Computed values

## V3RhAu (space group I4mm, No. 107), Co_Rh, 1 in 5
PBEsol results
substitution energy E_sub: 0.62 eV

## La3Pt2NiIn3 (space group P-62m, No. 189), (10-10) facet, 13.1 Å film
PET-OMat-S (machine-learned potential) results
specific surface energy: 0.94 J m⁻²

## BaSrMgS2I2 (space group I4mm)
r2SCAN results
B0: 35 GPa

## ordered InCl0.6I0.4 (space group C2/m, No. 12), (010) facet, 7.2 Å film
r2SCAN results
remark: doubtful: the cell's symmetry or starting geometry may have kept it from a lower structure
specific surface energy: 0.12 J m⁻²

## MnAl3 (space group Fmmm, No. 69)
LDA results
net magnetization: 0.41 μB/atom

## YIrSi3 (space group I4mm, No. 107), (100) facet, 8.3 Å film
HSE12s results
N(E) within ~0.2 eV of EF: 0.332 states/eV per atom

## TiSn3S4Se4 (space group Pm, No. 6), Al_Sn (site 3 of 3), 1 in 6
LDA results
remark: doubtful: it includes the strain energy of another functional's geometry
substitution energy E_sub: -0.99 eV

## chalcopyrite ZnSnP2 (space group I-42d), Se substituting for Sn, 1 in 10
LDA+U results
calculated largest gap near EF: 0.855 eV
calculated E_LUMO − E_HOMO: 0.855 eV
experimental value: undoped ZnSnP2 (I-42d): band gap = 1.66 eV (298 K, direct)

## MoCo3 (space group Pmmn), (100) surface, 6.0 Å film
optB88-vdW results
remark: doubtful: it includes the strain energy of another functional's geometry
specific surface energy: 2.86 J m⁻²

## Sc4GeO8 (space group C2/m, No. 12), (100) facet, 15.1 Å film
HSE06 results
average nearest-neighbor distance: 1.947 Å
slab thickness between the outermost nuclei: 12.87 Å
shortest interatomic distance d_min: 1.722 Å

## WNiAl (space group Cmmm)
PET-OMat-S (machine-learned potential) results
remark: doubtful: it relaxed to a cell whose proportions differ from the given one's by over 8%
lowest ω_opt(Γ) (< 0 if imaginary): 129.3 cm-1

## Mg4Zn3 (space group P6/mmm, No. 191), Ag_Mg (14-fold site), 1 in 24
HSE03 results
N(E) within ~0.4 eV of EF: 0.287 states/eV per atom

## Mg4Ir2GeSi (space group P-6m2, No. 187), (11-20) facet, 10.5 Å film
HSE06 results
N(E) within ~0.2 eV of EF: 0.364 states/eV per atom

## TiMnIrSn (space group F-43m)
MGGAC results
electron band mass: 0.64 mₑ

## SrAl2Te4 (space group I422, No. 97)
PBEsol results
volume per atom: 31.9 Å³/atom

## Pt2AgTe3 (space group P-3m1, No. 164)
PBEsol results
formation enthalpy: -0.25 eV/atom